Simulation summary

We ran r²SCAN on the recoil ejection of HfCl from the surface of hydroxylated monoclinic HfO2(001), with 7.6 bridging OH per nm², then modified (OH replaced by Cl: 1.9 per nm²) (kick along the outward normal to the group HfCl as a whole, which has 5 Hf-O bonds to the surface and whose Hf lies 2.25 Å below the highest atom, 1.06 nm² cell at 0 K) and found that its mean Hf–O anchoring bond length, pre-kick is 2.09 Å, its intra-group Hf-Cl bond length in the unkicked structure is 2.51 Å, its pre-recoil total Bader charge of the fragment is 1.88 e, its atoms-in-molecules (AIM) charge on the kicked Hf before the impulse is 2.58 e and its mean Bader charge ⟨q_O⟩ of its bonding partners before the recoil is -1.30 e.